r2SCAN meta-GGA predicts that AlH₆La (R3̄m) (temperature: 300, doping: 19) has a m*_cond (10¹⁹ electrons/cm³, 300 K) of 0.46 m_e, a Fermi surface complexity factor at an electron concentration of 10¹⁹ cm⁻³ and 300 K of 4.6, a peak thermoelectric power factor (PF) for electrons along the most favorable axis at 300 K with a constant relaxation time of 10 fs of 21.7 μW/(cm K²), a conductivity mass of holes (p = 10¹⁹ cm⁻³, T = 300 K) of 0.92 m_e, a p-type complexity factor Nv*K* at 300 K and p = 10¹⁹ cm⁻³ of 4.2 and a doping-optimized p-type power factor along the most favorable axis at 300 K for a 10 fs scattering time of 18.2 μW/(cm K²). r2SCAN meta-GGA predicts that Ca2AsI (R-3m) (temperature: 300, doping: 19) has a m*_cond (10¹⁹ electrons/cm³, 300 K) of 0.42 m_e, a Fermi surface complexity factor at an electron concentration of 10¹⁹ cm⁻³ and 300 K of 3.9, a peak thermoelectric power factor (PF) for electrons along the most favorable axis at 300 K with a constant relaxation time of 10 fs of 11.0 μW/(cm K²), a conductivity mass of holes (p = 10¹⁹ cm⁻³, T = 300 K) of 1.14 m_e, a p-type complexity factor Nv*K* at 300 K and p = 10¹⁹ cm⁻³ of 0.70 and a doping-optimized p-type power factor along the most favorable axis at 300 K for a 10 fs scattering time of 5.6 μW/(cm K²).